TaMoW₂CN₃ (P3m1, no. 156) / DFT (PBE) / N(EF) 0.311 states/eV per atom
BaCaZr₂O₆ (barium calcium zirconium oxide) (I4̄2m, no. 121) / MACE-MPA-0 (machine-learned potential) / mean atomic volume 14.5 Å^3/atom
MnRuCo₂Pt₂Ni₂ (P4/mmm, no. 123), -1.2% biaxial strain in the (001) plane / DFT (PBE) / net magnetic moment μ 1.10 μB/atom
ScB3N4 (Pmm2), on the lattice of AlB3N4 / PBE+D3(BJ) / D(E) averaged from about 0.2 eV below to about 0.2 eV above EF 0.169 states/eV per atom
dipotassium disulfide (P6̄2m, no. 189) / PBE+D3 / theoretical energy band gap 1.46 eV
Hf₃Co₃GeSi₂ (P6̄, no. 174), on the lattice of Ti3Co3GeSi2 / DFT-LDA / D(E) averaged from about 0.2 eV below to about 0.2 eV above EF 0.589 states/eV per atom
ScNbB₄ (scandium niobium boride) (P6/mmm, no. 191) / DFT (PBEsol) (remark: without LO-TO splitting) / highest-frequency Γ mode without LO–TO splitting 831 cm⁻¹
Al₄Ga₃N₅As₂ (R3m, no. 160) / PET-OMat-S (machine-learned potential) / lowest zone-center optical phonon frequency (negative if imaginary) 28.99 cm⁻¹